Simulation summary

We ran r2SCAN+rVV10 on the etch step ClF3(g) → Cl (on 2 Ru) + F (on 1 Ru) + 2 F (each on 2 Ru) (ClF3 breaking its Cl-F bond) on bare Ru(10-10) (0.92 nm² cell) (remark: not checked against measurements; r2SCAN+rVV10's magnetism here may be an artefact) and found that its reaction energy with the separated reactants as the zero of energy is -10.49 eV.
When Mo(CH₃)F₅* + H* → MoF₅* + CH₄* on Mo(111) is calculated with r2SCAN+rVV10//rev-vdW-DF2 (remark: this method puts whole depositions too far uphill), the reaction energy with each species adsorbed separately is -0.53 eV.